{"compound": "clean molybdenum (110) surface", "system": "ordered monolayer of the phosphonic acid C11H23O3P (R-PO(OH)2 → RPO3H* + ½ H2, R = undec-10-enyl), 3.58 molecules/nm², 1 per cell", "method": "optB88-vdW on rev-vdW-DF2 geometries", "remark": "this kind of calculation missed its lab check; such changes were mostly too negative; noisy by about 0.05 eV", "work function change upon coating [eV]": -1.58}
{"compound": "amorphous silicon oxyfluoride (SiOF) whose F atomic fraction is 7% (represented by Si₃₆F₈O₆₈)", "system": "reaction Si-O + H2 → Si-H + H-O of one molecule with one Si-O bond, at one typical 1.62 Å bond of the attacked SiO4 unit, leaving O shared by 2 Si with a bond angle of 150°, product-state values", "method": "r2SCAN+rVV10", "remark": "the glass is a bond-switching model", "leaving-group distance d(Si–O_lg) at the attacked Si [Å]": 2.96, "distance from the molecule-derived attacking H to the attacked Si site [Å]": 1.45, "distance d(H–H) between the molecule's attacking atom and the atom being transferred [Å]": 3.23, "leaving O–transferred H separation [Å]": 0.97}
{"compound": "hydroxylated m-ZrO₂(1̄11) with 4.5 bridging OH/nm²", "system": "reaction SiMe2(NMe2)2 → SiMe2(NMe2)* + NMe2* (SiMe2(NMe2)2 = bis(dimethylamino)dimethylsilane), surface cell area 1.33 nm², p = 10 Pa", "method": "transition-state theory on ωB97M-V//r2SCAN+rVV10", "remark": "r2SCAN+rVV10 missed its lab check on sticking probabilities; a lower path may exist; includes a rearrangement of the surface; with estimated vibrations", "base-10 logarithm of the unimolecular rate constant from the adsorbed state in s⁻¹ at 250 °C": -3.7}
{"compound": "SiFCH₃* fragmentation step giving CH₃* + SiF* on a CoSi(100) slab with an Co/Si mixed termination", "method": "rev-vdW-DF2", "C–Si distance in the transition state, breaking bond [Å]": 2.58, "magnitude of the imaginary vibrational wavenumber at the saddle point, slab kept rigid [cm^-1]": 75, "Q_ads^TS (Bader, net) [e]": 0.04, "zero-point energy correction to the forward activation energy [eV]": -0.01}
{"compound": "SiO₂ on 4H-SiC(0001) and (000-1)", "system": "added F atom (bonded to 1 Si at 1.59 Å; 0.7 Å into the amorphous SiO2 from the interface at the Si face (0001) of 4H-SiC) at a Si dangling bond (backed by three C) with added F (charge 0; 0.1 Å into the 4H-SiC from the interface at the Si face (0001) of 4H-SiC) in a stack", "method": "HSE06", "remark": "one small model of the interface", "q_IAO(F) in the ground state [e]": -0.52}
{"compound": "AlMe2Cl adsorbed on the bare In₀.₅Ga₀.₅As(110) surface", "system": "molecular adsorbate, areal density 0.69 nm⁻²", "method": "r2SCAN+rVV10 in VASP", "remark": "this method missed its lab check; the alloy is an ordered stand-in; counts from the monomer, though the vapour can be largely dimers", "binding energy to the surface (negative if bound) [eV]": -1.69}
{"compound": "gaseous In(C5Me5)Me⁺", "system": "singlet, cation of: methyl(pentamethylcyclopentadienyl)indium", "method": "ωB97X-D3(BJ)", "E_ZPE [eV]": 7.077}
{"compound": "the gas-phase dissociative electron attachment e⁻ + MgCl(NCO) → MgCl⁻ + NCO", "method": "B2GP-PLYP-D3(BJ)//ωB97X-D3(BJ)", "remark": "not checked against measurements", "thermochemical threshold at 0 K [eV]": 3.32}
{"compound": "dissociative electron attachment to gas-phase CF₃OCHF₂ yielding H⁻ and CF₃OCF₂", "system": "parent molecule: difluoromethyl trifluoromethyl ether", "method": "r2SCAN-D4//ωB97X-D3(BJ)", "remark": "not checked against measurements", "thermochemical threshold at 0 K [eV]": 3.52}
{"compound": "amorphous Al3Ir", "system": "melt-quenched, atoms at rest", "method": "PBEsol + Kubo-Greenwood", "remark": "the same calculation in r2SCAN missed its lab check on glasses; a learned potential made the glass", "residual resistivity [micro-ohm cm]": 212}
{"compound": "β-Si3N4(0001) with 6.0 OH and 6.0 NH per nm²", "system": "tetrakis(tert-butoxo)hafnium adsorbed, 1.50 nm² cell", "method": "optB88-vdW//r2SCAN+rVV10", "remark": "not checked against measurements; the slab has a lower form", "adsorption energy of the intact molecule, negative when bound [eV]": -1.35}
{"compound": "amorphous In-Ga-Zn oxide (In:Ga:Zn = 1:3:2)", "system": "Ga atom (bonded to 5 O; 3.64 Å from the defect) at an O vacancy (charge 0; the missing O was bonded to 3 Ga; nearest metals Ga at 1.4 Å, Ga at 1.6 Å, Ga at 3.3 Å, Zn at 3.3 Å and Zn at 3.3 Å)", "method": "r2SCAN", "remark": "not checked against measurements; a learned potential made the glass; with the core hole its sign may differ", "initial-state contribution to the Ga 1s binding energy shift from the average over Ga atoms in the defect-free film [eV]": -0.08, "initial-state gallium 1s core-electron binding energy minus that of the same atom without the defect [eV]": -0.04}
{"compound": "isolated slab with 8 metal-atom layers built from bulk P42/nmc Hf₀.₅Zr₀.₅O₂ in the (100) orientation", "system": "indices based on a 3.6 × 3.6 × 5.2 Å unit cell, alternating Hf/Zr layers, 3 NH substituted for O per 37 Å² on each side", "method": "PBEsol on r2SCAN+rVV10 geometries", "remark": "not checked against measurements; it may have no barrier to the lower form; only metastable", "γ_surf (mean of both faces, relative to the crystal and free NH3 and H2O at 0 K) [J/m2]": 2.6, "energy above the monoclinic bulk (space group P21/c), with NH₃ and H₂O referenced to the free molecules at 0 K [meV per cation]": 851.7}
{"compound": "fluorinated monoclinic HfO2(-111), with 18.3 F per nm²", "system": "reaction Hf* + 4 F* + 3 H(Me2amd)(g) → Hf vacancy + HfF(Me2amd)3(g) + 3 HF(g) (Me2amd = N,N'-dimethylacetamidinate) at a top Hf atom (originally bonded to already come out onto the surface, 6.3 Å from its site, and has 6 F), in a rebuilt form of the surface, 1.31 nm² cell", "method": "rev-vdW-DF2//r2SCAN+rVV10", "remark": "r2SCAN+rVV10 missed its lab check on which materials etch; the surface has many rebuilt forms, and lower ones may exist; the surface is metastable, as it has a lower form", "net reaction energy per atom removed [eV]": 3.56}
{"compound": "bare Al(111) surface", "system": "Cl atom (bonded to 2 Al of the surface) of the adsorbed product of the step MoCl4* → MoCl3* + Cl* (earlier: MoCl5 dissociates at its bond to Cl), coverage 0.91 × 10¹⁴ cm⁻²", "method": "RPBE ΔSCF on r2SCAN+rVV10 geometries", "remark": "not checked against measurements; the product may have lower forms", "Cl 2p3/2 binding energy shift relative to Cl bonded to H in gas-phase HCl (work function of the adsorbate-free surface added) [eV]": -4.30}
{"compound": "clean C54 TiSi₂(001) surface", "system": "surface Ti atom (bonded to 2 H and 8 Si, and to B of the adsorbate; level with the adsorbate-free surface's top heavy atom) beside intact adsorbed B2H6, coverage 0.64 × 10¹⁴ cm⁻²", "method": "PBEsol ΔSCF on r2SCAN+rVV10 geometries", "remark": "its lab check passed, but had no case like this; the thin slab distorts; the surface is metastable, as it has a lower form; at best metastable, as a reacted form is lower", "Ti 2p3/2 chemical shift referenced to the substrate's own Ti 2p3/2 line [eV]": 0.45}
{"compound": "gaseous MoF2Cl3⁺", "system": "singlet, cation of: trichlorodifluoromolybdenum", "method": "ωB97X-D3(BJ)", "centre-to-ligand Mo–F distance [Å]": 1.809, "centre-to-ligand Mo–Cl distance [Å]": 2.157, "chlorine–molybdenum–chlorine angle [deg]": 120, "Cl-Mo-F bond angle [deg]": 90, "fluorine–molybdenum–fluorine angle [deg]": 180}
{"compound": "gaseous GaMe2(iBu)", "system": "name: isobutyldimethylgallium", "method": "binary-encounter-Bethe (BEB) theory on Hartree-Fock orbitals with an ωB97M-V threshold", "remark": "not checked against measurements", "peak value of the total electron ionisation cross-section Q_ion [Å²]": 19.8, "E(σ_max) for electron-impact ionization [eV]": 74}
{"compound": "reaction Si(CH3)(OC(CF3)(CHC(CF3)(O)))* → hfac* + SiCH3* on Ru(0001)", "system": "hfac: hexafluoroacetylacetonate", "method": "harmonic transition-state theory on RPBE//rev-vdW-DF2", "log10 of the forward rate constant in s⁻¹ at 200 °C": 10.3, "log10 of the forward rate constant in s⁻¹ at 300 °C": 10.8, "log10 of the forward rate constant in s⁻¹ at 400 °C": 11.1, "log10 k_b (s⁻¹ per site, unit coverages) at 300 °C": 8.8}
{"compound": "pristine RuAl (110) facet", "system": "surface Al atom (bonded to 6 Ru and 3 Al, and to 2 Si of the adsorbate; level with the adsorbate-free surface's top heavy atom) beside reacted trisilylamine (split into H4NSi3 (on Al and Ru) and 5 × H (on Ru)), coverage 1.00 × 10¹⁴ cm⁻²", "method": "RPBE ΔSCF on r2SCAN+rVV10 geometries", "remark": "its lab check passed, but had no case like this; its calibration, in a metal, may not carry over; other products may be lower", "Al 2p3/2 binding energy (referenced to the Fermi level, calibrated to one measured line) [eV]": 72.25}
{"compound": "CH₃C(CH₂)NCHCNC* → CH₃C(CH₂)NCHC* + CN* reaction on nickel-terminated δ-Ni₂Si(100) (axes b < a < c)", "method": "r2SCAN+rVV10//rev-vdW-DF2", "remark": "not checked against measurements; the surface itself rearranges", "energy change of the surface reaction, each species adsorbed on its own [eV]": -0.53}
{"compound": "gas-phase reaction Ge(dmamp)2 → Ge(dmamp) + dmamp", "system": "dmamp: 1-dimethylamino-2-methyl-2-propoxo", "method": "a collision-limit estimate on PBE0-D3(BJ)", "remark": "not checked against measurements", "common logarithm of an upper bound on the high-pressure-limit rate constant in s⁻¹ at 200 °C": -19.1, "common logarithm of an upper bound on the high-pressure-limit rate constant in s⁻¹ at 300 °C": -12.0, "common logarithm of an upper bound on the high-pressure-limit rate constant in s⁻¹ at 400 °C": -7.0}
{"compound": "amorphous In-Ga-Zn oxide (In:Ga:Zn = 1:1:2)", "system": "O atom (bonded to 2 Ga and 2 Zn; 3.50 Å from the defect) at interstitial H (charge -1; as a hydroxyl; nearest metals Zn at 2.5 Å, Zn at 2.6 Å, Ga at 2.9 Å, In at 3.4 Å and Ga at 3.5 Å)", "method": "LAK on r2SCAN geometries", "remark": "such values missed their lab check; a learned potential made the glass; metals trap two of the electrons, and in HSE06 such forms are almost never as stable as charge +1", "¹⁷O quadrupolar coupling constant C_Q [MHz]": 2.67}
{"compound": "hydrogenated amorphous silicon nitride (a-SiN:H, 20 at.% H, Si₄₄N₆₂H₂₆ supercell)", "system": "one CO molecule, site of lowest insertion energy in one supercell, nearest atom of the unperturbed glass 2.91 Å from its center, tightest contact C–H 2.39 Å, thermal motion neglected", "method": "r2SCAN+rVV10", "remark": "the glass is a bond-switching model; for the intact gas, which may also react with the glass", "molecular Bader charge [e]": -0.02, "bond distance within the molecule [Å]": 1.139, "max. atomic displ. (host atoms) [Å]": 0.08, "E_strain (glass) [eV]": 0.01}
{"compound": "Si (silicon)", "system": "antimony substitutional neighboring a carbon substitutional (Sb_Si–C_Si), q = 0, S = 1/2, approximately C_3v symmetry", "method": "HSE06", "integrated spin density summed over all C sites [electrons]": 0.31, "integrated spin density summed over all Sb sites [electrons]": 0.14, "integrated spin density summed over all Si sites [electrons]": 0.55}
{"compound": "amorphous Ga-Zn oxide (Ga:Zn = 5:1)", "system": "Zn atom (neighbours O at 1.91, 1.94, 1.98 and 2.04 Å; nearest metal Ga at 3.11 Å), defect-free, quenched sample 1", "method": "LAK ΔSCF on r2SCAN geometries", "remark": "not checked against measurements; a learned potential made the glass", "core-electron binding energy shift ΔCEBE of Zn 2p from the Zn mean in the defect-free film [eV]": -0.23}
{"compound": "hexagonal Pd₂Si (palladium silicide)", "space_group": "P6̄2m, no. 189", "system": "(202̄1) surface, outer planes as cut: Pd/Pd/Si/Pd at depths of 0.0/0.6/0.7/1.0 Å", "method": "rev-vdW-DF2", "remark": "not checked against measurements", "work function φ [eV]": 5.0, "experiment": "Pd2Si (P-62m): work function 5.1 eV (approximate mid-value of reported values)"}
{"compound": "P21/c ZrO₂ with 3.12% of the cations replaced by Te", "system": "zero stress, one Zr₃₁TeO₆₄ special quasirandom structure (SQS)", "method": "HSE06", "remark": "not checked against measurements", "⟨ε_∞⟩": 4.56}
{"compound": "the reaction H2O* → OH* + H* on Si-terminated hexagonal MoSi2(10-11)", "method": "rev-vdW-DF2", "remark": "this method missed its lab check", "forward activation barrier from the adsorbed reactant [eV]": 0.40, "transition-state energy referenced to the vapour-phase reactant [eV]": -0.01}
{"compound": "C₂H₅* → CH₃* + CH₂* on Si-terminated RhSi(011) (MnP type, lattice parameters b < a < c)", "method": "RPBE//rev-vdW-DF2", "remark": "not checked against measurements", "energy change of the surface reaction, each species adsorbed on its own [eV]": 0.40}
{"compound": "amorphous-phase InGaZnO₄", "system": "O atom (bonded to 2 In, 1 Ga and 1 Zn at 1.86 to 2.34 Å), quenched sample no. 6, free of defects", "method": "r2SCAN with semicore states", "remark": "such values missed their lab check; a learned potential made the glass", "¹⁷O quadrupolar coupling constant C_Q [MHz]": -3.55}
{"compound": "cubic Pt (platinum)", "space_group": "Fm3̄m, no. 225", "system": "under uniaxial tension along [110], all other stress components relaxed", "method": "r2SCAN", "remark": "a lower, probably false magnetic state was set aside", "transverse strain perpendicular to the loading direction and to [001] at 1% tensile strain [%]": -0.3, "transverse strain perpendicular to the loading direction and to [001] at 1.75% tensile strain [%]": -0.5, "transverse strain perpendicular to the loading direction and to [001] at 2.1% tensile strain [%]": -0.6, "transverse strain perpendicular to the loading direction and to [001] at 2.5% tensile strain [%]": -0.7, "transverse strain perpendicular to the loading direction and to [001] at 3% tensile strain [%]": -0.8, "transverse strain perpendicular to the loading direction and to [001] at 3.8% tensile strain [%]": -1.0}